DFT results

Within r²SCAN, an In atom (bonded to 6 O; 3.61 Å from the defect) at an O vacancy (charge +2; the missing O was bonded to 4 In; nearest metals In at 2.2 Å, In at 2.6 Å, In at 2.7 Å, In at 3.1 Å and In at 3.6 Å) in In-Ga-Zn oxide (amorphous, 3:1:1 metal atomic ratio) (remark: such values missed their lab check, which had only other elements; a learned potential made the glass) is found to have a ¹¹⁵In quadrupolar coupling constant C_Q of 149 MHz and an EFG asymmetry parameter η of 0.67.
An In atom (bonded to 6 O; 2.81 Å from the defect) at interstitial H (charge +1; as a hydroxyl; nearest metals In at 2.6 Å, In at 2.7 Å, In at 2.7 Å, In at 2.8 Å and In at 2.8 Å) in amorphous indium-zinc oxide (5:1 In:Zn) was studied in r²SCAN (remark: such values missed their lab check, which had only other elements; a learned potential made the glass), where its ¹¹⁵In quadrupolar coupling constant C_Q equals -139 MHz and its EFG asymmetry parameter η equals 0.57.
Within r²SCAN with semicore states, an In atom (bonded to 7 O at 2.07 to 2.55 Å) in In-Ga-Zn oxide (amorphous, 4:1:1 metal atomic ratio) (melt-quench model no. 7, without defects) (remark: such values missed their lab check, which had only other elements; a learned potential made the glass) is found to have a ¹¹⁵In quadrupolar coupling constant C_Q of -235 MHz.
Within LAK on r²SCAN geometries, an In atom (bonded to 5 O; 2.97 Å from the defect) at an O vacancy holding one H (charge +1; as H on metal; the missing O was bonded to 2 In and 2 Zn; nearest metals Zn at 1.8 Å, Zn at 2.0 Å, In at 2.1 Å, In at 3.0 Å and In at 3.7 Å) in amorphous indium-zinc oxide (2:1 In:Zn) (remark: such values missed their lab check, which had only other elements; a learned potential made the glass; includes a lasting rearrangement of the glass) is found to have a ¹¹⁵In quadrupolar coupling constant C_Q of 189 MHz.
An In atom (bonded to 6 O at 2.12 to 2.19 Å) in In-Ga-Zn oxide (amorphous, 10:1:1 metal atomic ratio) (melt-quench model no. 6, without defects) was studied in r²SCAN with semicore states (remark: such values missed their lab check, which had only other elements; a learned potential made the glass), where its ¹¹⁵In quadrupolar coupling constant C_Q equals 97 MHz.
Within HSE06 on r²SCAN geometries, an In atom (bonded to 6 O; 3.47 Å from the defect) at interstitial H (charge -1; as a hydroxyl; nearest metals Ga at 2.6 Å, In at 2.7 Å, In at 2.8 Å, In at 3.0 Å and In at 3.4 Å) in In-Ga-Zn oxide (amorphous, 3:2:1 metal atomic ratio) (remark: such values missed their lab check, which had only other elements; a learned potential made the glass; it may ionize in a larger cell; metals trap two of the electrons, and in HSE06 such forms are almost never as stable as charge +1) is found to have a ¹¹⁵In quadrupolar coupling constant C_Q of -244 MHz.